Simulation summary

formula & method & remark & E_ads at the step foot (vs. free atom, negative = bound) [eV] \\
\hline
a single Sb adatom at a B step (with a triangular microfacet) of Ir(111) & RPBE & not checked against measurements & -4.489 \\